{"formula": "Ru(0001) with one fcc-bound H atom per top-layer Ru atom", "case": "O atom (bonded to C) of intact adsorbed CO, adsorbate coverage of 0.99 per nm²", "xc": "r2SCAN on r2SCAN+rVV10 geometries", "ground-state Bader charge of O [e]": -1.12, "q_Bader(O) with the core hole (hole charge included) [e]": -0.71, "increase in the adsorbate's Bader electron population with the core hole (an overestimate of the charge transfer)": 0.87}
{"formula": "amorphous HfO₂ surface with an OH density of 6.7 nm⁻²", "case": "reaction O-H* + MoCl5 → O-MoCl4* + HCl at a full inhibitor layer of 3-hexyne (bound by hexyne + H* → C6H11*; 2.5 per nm²), lateral cell area: 1.19 nm²", "xc": "HSE06-D3(BJ)//r2SCAN+rVV10", "remark": "not checked against measurements; one patch of a glass that a learned potential made", "overall energy change of reaction from isolated reactants to isolated products [eV]": -0.34}
{"formula": "the aqueous cleavage of the V-O bond of VO(OH)2-OVO(OH)2 (a cluster model of V2O5) by H2O2 (keeping its O-O bond)", "case": "3 further explicit waters, etchant at 1 mol/L, a path on which the metal first binds the new group", "xc": "ωB97M-V/SMD//B3LYP-D4", "remark": "this method missed its lab check; includes the metal's uptake of water; the metal may hold too few waters; forms with a further bridge, which can be much lower, were left out", "Gibbs free energy of the fourth transition state (H transfer) relative to the separated reactants at 25 °C [kJ/mol]": 27.6, "Gibbs energy of the fourth intermediate relative to the separated reactants (with the bond whole and a new group other than water on the metal, 25 °C) [kJ/mol]": 20.8, "free-energy difference at 25 °C (fifth transition state, with V–O cleavage, minus separated reactants) [kJ/mol]": 43.7, "free energy of the product complex with respect to the isolated reactants at 25 °C [kJ/mol]": 21.2}
{"formula": "low-density amorphous form of SiO₂", "case": "reaction Si-O + HF → Si-F + H-O of one molecule with one Si-O bond, for one representative 1.61 Å Si–O bond, attacked Si coordinated by 4 O, leaving O by 2 Si, Si–O–Si angle 146°", "xc": "PBE0-D3(BJ) on r2SCAN+rVV10 geometries", "remark": "barely checked against measurements; the glass is a bond-switching model; probably about 0.2 eV too low, to judge by coupled cluster on molecules; the attacked bond doesn't fully break", "relative TS energy ΔETS (w.r.t. the gas-phase reactant and guest-free glass) [eV]": 1.09, "activation energy relative to the molecule's lowest-energy state next to the bond [eV]": 1.40}
{"formula": "copper cluster (n = 4) on a bare TiN(111) substrate with an titanium-terminated surface", "case": "without surface reaction", "xc": "r2SCAN+rVV10", "remark": "this method missed its lab check; the program warned about an electronic state; the slab's magnetism may be an artefact", "energy of the heaped or upright form less the flat-lying form [eV]": 1.33}
{"formula": "pristine W(100)", "case": "one impact of a neutral 8 eV He atom, incident along the normal, on a line that passes 1.81 Å from W at the top and 1.89 Å from W at the top, slab at 0 K, at the moment of the greatest force on the projectile", "xc": "r2SCAN molecular dynamics", "remark": "one trajectory, not a mean", "net force on the projectile [eV/Å]": 10.9, "distance from the impinging particle to its closest tungsten neighbor [Å]": 1.41, "depth of the projectile relative to the highest host atom (positive below, negative above) [Å]": 1.01, "projectile kinetic energy [eV]": 0.03}
{"formula": "InGaZnO₄", "sg": "P2/m", "case": "oxygen–zinc divacancy (VO–VZn), Ga and Zn ordered in rows, charge 0, on the O site with 2 Ga at 1.88 to 2.15 Å and 2 Zn at 1.97 Å, atom: O with 2 Ga at 1.83 Å and 1 Zn at 2.14 Å, 2.1 Å from the defect", "xc": "PBEsol ΔSCF on r2SCAN geometries", "remark": "such values missed their lab check", "oxygen 1s core-electron binding energy minus its value at the same site in the defect-free lattice [eV]": -0.85, "O 1s core-level shift with respect to the site-averaged pristine bulk value [eV]": -0.59}
{"formula": "otherwise hydrogen-covered silicon (001)-(2×1) surface", "case": "reaction SnH3* → SnH* + H2(g) (elimination from an adsorbed fragment; the group's H leaves with one of its own H atoms) at the two atoms of one dimer (Si-SnH3 and Si-H), 2.36 nm² slab cell", "xc": "transition-state theory on r2SCAN+rVV10", "remark": "not checked against measurements; a higher saddle may lie on the way; a lower path may exist; the surface rearranged as it relaxed", "log10 k (k in s⁻¹) at 400 °C": 3.3, "log10 k (k in s⁻¹) at 600 °C": 5.5, "log10 k (k in s⁻¹) at 800 °C": 6.9, "log10 k (k in s⁻¹) at 1000 °C": 7.8}
{"formula": "Pca21-phase Hf₀.₅Zr₀.₅O₂ doped with 3.12% La and 3.12% Ga (cation-site basis) and containing 1.56% compensating O vacancies (O-site basis)", "case": "zero stress, one Hf₁₅Zr₁₅LaGaO₆₃ special quasirandom structure (SQS)", "xc": "HSE", "remark": "not checked against measurements", "calculated bandgap energy (counting any defect levels) [eV]": 5.10}
{"formula": "CH₂C(O)CHC(O)O on Cu(111)", "xc": "rev-vdW-DF2", "remark": "this method missed its lab check", "ΔE_form with CH₄, H₂O and H₂ gases as the energy reference [eV]": 6.00}
{"formula": "an O vacancy near the interface of amorphous SiO2 on amorphous InGaZnO4", "case": "5.9 Å into the amorphous SiO2 from interface 2, total charge 0, reaction: Si-Si + H2O → Si-OH + H-Si", "xc": "r2SCAN+rVV10", "remark": "one path at one site in one model; not checked against measurements", "activation energy of the forward reaction [eV]": 1.86, "reverse barrier [eV]": 1.86, "ΔE_rxn [eV]": 0.00}
{"formula": "the reaction CH3NHC* → CH3NC* + H* on Mo(110)", "xc": "rev-vdW-DF2", "nitrogen-hydrogen distance in the activated complex (bond being broken) [Å]": 1.29, "magnitude of the imaginary vibrational wavenumber at the saddle point, slab kept rigid [cm^-1]": 1121, "q_ads(TS), net Bader charge [e]": -0.99, "ΔE_ZPE‡ for the forward reaction [eV]": -0.20}
{"formula": "second transition state in the aqueous cleavage of the Si-F bond of SiH3-F by acid hydrolysis with H3O⁺", "case": "3 further explicit waters, etchant at 1 mol/L, associative path; at this point: Si-F breaks and H transfer", "xc": "ωB97M-V/SMD//B3LYP-D4", "bond order (Wiberg) of the Si–F linkage to the departing fragment": 0.23, "IAO charge on the central Si atom [e]": 1.01, "IAO charge q(F) of the leaving atom [e]": -0.54}
{"formula": "bare WC(0001), ending in W", "case": "reaction Hf(NMe2)4 → C8H23HfN4* + H* (by C-H scission; Hf(NMe2)4 = tetrakis(dimethylamido)hafnium), 0.88 nm² cell, gas at 10 Pa", "xc": "transition-state theory on optB88-vdW//r2SCAN+rVV10", "remark": "r2SCAN+rVV10 missed its lab check on sticking probabilities; crowded by its periodic images", "log10(net TOF / s⁻¹) at 150 °C, without competing reactions": 4.1, "log10(net TOF / s⁻¹) at 250 °C, without competing reactions": 4.1, "log10(net TOF / s⁻¹) at 350 °C, without competing reactions": 4.0, "log10(net TOF / s⁻¹) at 450 °C, without competing reactions": 4.0}
{"formula": "alpha-SnO", "sg": "P4/nmm", "case": "Au interstitial (Auᵢ), Δμi = 0 for all elements, relative to the elemental phases", "xc": "rev-vdW-DF2 with HSE06 band edges", "remark": "an unsure finite-size correction; a lower state may be missing; not checked against measurements", "midgap formation energy [eV]": 2.46, "favored charge state for the Fermi level at the gap center [e]": 1}
{"formula": "TiO₂:Hf (rutile, 1 Hf_Ti in 8 f.u.)", "case": "coherent (101) epitaxy on IrO₂, no misfit relaxation, film symmetry P1̄", "xc": "r2SCAN+rVV10", "remark": "not checked against measurements; for one orientation of the dopants", "calculated bandgap energy [eV]": 2.35}
{"formula": "β-Si3N4(0001) with 6.0 NH2 and 6.0 NH per nm²", "case": "reaction N-SiCl3* + N2H4 → N-SiCl2(NHNH2)* + HCl (co-reactant's ligand exchange; following N-H* + SiCl4 → N-SiCl3* + HCl; the grafted Si is bonded to one NH of the surface), 1.50 nm² cell", "xc": "ωB97M-V//r2SCAN+rVV10 with a CCSD(T) cluster correction", "remark": "not checked against measurements", "adsorption energy of the reactant before it reacts (negative values mean binding) [eV]": -0.60}
{"formula": "amorphous In-Ga-Zn-O (In:Ga:Zn = 3:1:1)", "case": "O atom (bonded to 2 Ga and 1 Zn; 3.61 Å from the defect) at an O vacancy (charge 0; the missing O was bonded to 2 In and 2 Zn; nearest metals In at 1.7 Å, Zn at 2.1 Å, In at 2.2 Å, Zn at 2.6 Å and Ga at 3.2 Å)", "xc": "LAK on r2SCAN geometries", "remark": "such values missed their lab check; a learned potential made the glass", "¹⁷O NMR quadrupolar coupling parameter C_Q [MHz]": 4.57}
{"formula": "amorphous indium gallium oxide with an atomic In:Ga ratio of 3:1", "case": "Ga atom (with a share of the trapped electrons; neighbours O at 1.85, 1.87 and 1.97 Å; nearest metal Ga at 2.97 Å; 1.62 Å from the defect) at an O vacancy (charge 0; the missing O was bonded to 2 In and 1 Ga; nearest metals Ga at 1.6 Å, In at 2.0 Å, In at 2.2 Å, Ga at 3.0 Å and In at 3.5 Å)", "xc": "HSE06 on r2SCAN geometries", "remark": "such values missed their lab check; a learned potential made the glass", "⁷¹Ga NMR quadrupolar coupling parameter C_Q [MHz]": 15.9, "quadrupolar asymmetry": 0.47}
{"formula": "oxygen-vacancy–nitrogen complex near the interface of an amorphous HfO₂ film on amorphous In₃GaZn₂O₈", "case": "0.0 Å deep in a-HfO₂, measured from interface 2", "xc": "HSE", "remark": "one site in one model; not checked against measurements", "Eb(N) at constant q = 0 (vs. free N atom, Eb > 0 means bound) [eV]": 3.98}
{"formula": "gaseous WCl2Br2", "case": "name: dibromodichlorotungsten", "xc": "CCSD(T)//ωB97X-D3(BJ)", "remark": "not checked against measurements", "vertical IE [eV]": 8.08, "adiabatic ionization energy (AIE) [eV]": 7.95, "VEA [eV]": 1.68, "AEA [eV]": 2.33, "vertical detachment energy of the anion [eV]": 2.84}
{"formula": "dehydrogenation of Hacac* to acac* and H* over Rh(111)", "case": "Hacac: acetylacetone (enol), acac: acetylacetonate", "xc": "harmonic transition-state theory on r2SCAN+rVV10//rev-vdW-DF2", "remark": "the same calculation in rev-vdW-DF2 missed its lab check on barriers; the slab's lower magnetic state isn't used", "log10 k_fwd (s⁻¹) at 200 °C": 6.0, "log10 k_fwd (s⁻¹) at 300 °C": 7.3, "log10 k_fwd (s⁻¹) at 400 °C": 8.2, "log10 of the reverse rate constant in s⁻¹ at 300 °C, per site at unit coverages": 4.3, "log10 of the reactive sticking coefficient at 300 °C": 0.0}